Simulation summary

Task: estimate the SevenNet-0 (machine-learned potential) result for TaTi$_{4}$CN$_{4}$ (P3m1, trigonal).
Answer: bulk modulus 295 GPa

Task: estimate the rigid-ion Morse (force field) result for SrCaSnO$_{4}$ (Pmc2$_{1}$, orthorhombic).
Answer: bulk modulus 114 GPa

Task: estimate the PBEsol result for Ni$_{3}$InSn$_{2}$ (P6/mmm, hexagonal).
Answer: bulk modulus 128 GPa

Q: What does HSE06 give for ordered Mg$_{0.25}$Zn$_{1.75}$Si (P$\bar{4}$3m, cubic)?
A: The bulk modulus is 73 GPa.

Q: What does PET-OMat-S (machine-learned potential) give for SrCa$_{2}$TeSe$_{2}$ (Cm, monoclinic)?
A: The bulk modulus is 41 GPa.

Task: estimate the PBEsol result for CaTaIr$_{2}$Al (I$\bar{4}$m2, tetragonal).
Answer: bulk modulus 149 GPa

Q: What does N12 give for Ca3Se2Te (P-3m1)?
A: The bulk modulus is 45 GPa.

Q: What does PBEsol0 give for Ba$_{4}$N$_{2}$FBr (R$\bar{3}$m, rhombohedral)?
A: The bulk modulus is 50 GPa.